First-principles data

r2SCAN+rVV10 run on free-standing (100) slab of monoclinic (P21/c) HfO2 with 6 cation layers, with 1 H2O taken up on each face per 27 Å² cell (remark: not checked against measurements) finished: average nearest-neighbour bond length in cation plane 1 counted inwards from the surface (mean of upper and lower faces) = 2.103 Å, average nearest-neighbour bond length in cation plane 2 counted inwards from the surface (mean of upper and lower faces) = 2.123 Å, average nearest-neighbour bond length in cation plane 3 counted inwards from the surface (mean of upper and lower faces) = 2.125 Å
r2SCAN+rVV10 run on unsupported 3-cation-layer (001) slab cleaved from ferroelectric o-Hf0.5Zr0.5O2 (Pca21), polar axis c, Hf and Zr in alternate planes, with 1 × (OH⁻ added on the positive face and H⁺ added on the negative face) per 26 Å² cell (remark: not checked against measurements) finished: mean nearest-neighbor cation–anion distance in cation layer 1 from the polarization's positive face = 2.085 Å, mean nearest-neighbor cation–anion distance in cation layer 2 from the polarization's positive face = 2.139 Å, mean nearest-neighbor cation–anion distance in cation layer 3 from the polarization's positive face = 2.106 Å
r2SCAN+rVV10 run on freestanding (101)-oriented nonpolar Pbcn ZrO2 thin film with a thickness of 12 cation layers, indexed on a 5.0 × 5.6 × 5.2 Å cell, bare (remark: not checked against measurements; the Pbcn crystal isn't quite a minimum; the film left that phase as it relaxed, and what it became depends on the search) finished: average nearest-neighbour bond length in cation plane 1 counted inwards from the surface (mean of upper and lower faces) = 2.136 Å, average nearest-neighbour bond length in cation plane 2 counted inwards from the surface (mean of upper and lower faces) = 2.155 Å, average nearest-neighbour bond length in cation plane 3 counted inwards from the surface (mean of upper and lower faces) = 2.125 Å, average nearest-neighbour bond length in cation plane 4 counted inwards from the surface (mean of upper and lower faces) = 2.135 Å, average nearest-neighbour bond length in cation plane 5 counted inwards from the surface (mean of upper and lower faces) = 2.130 Å, average nearest-neighbour bond length in cation plane 6 counted inwards from the surface (mean of upper and lower faces) = 2.131 Å